DFT results

DFT-LDA run on Mg3Sc4Al in P4/mmm, tetragonal, (110) slab, t_film = 12.3 Å finished: WF = 3.40 eV